compound, system, functional, zero-point correction to the activation barrier (from the adsorbed state) [eV], zero-point correction to the transition-state energy (relative to the separated reactants) [eV], zero-point correction to the adsorption energy before reaction [eV], zero-point correction to the reaction energy (from the separated reactants to the product) [eV]
Si(110) slab with the remaining surface sites capped by H atoms, "reaction GeH3SiH3(g) → GeH2SiH3* + H* (dissociative adsorption) at two bonded surface atoms (bare Si and bare Si), 1.25 nm² supercell", r2SCAN+rVV10, -0.01, 0.00, 0.02, 0.06